First-principles data

Compound, Symmetry, System, Method, Remark, Result, experiment
Y2PS, R-3m, -, DFT-r2SCAN, -, ΔEf -2.1 eV atom⁻¹, -
rock salt rubidium fluoride, -, spin-unpolarized, DFT-r2SCAN, -, calculated Eg^dir 6.46 eV, RbF (Fm-3m): band gap 10.4 eV
anti-Ruddlesden-Popper Sr4Sb2O, -, -, DFT-HSE06, -, calculated bandgap 1.6 eV, -
Zr5Ir3(11-22) surface, P6_3/mcm, -, DFT-r2SCAN, perhaps lowered by a distortion, surface energy γ 1.8 J/m², -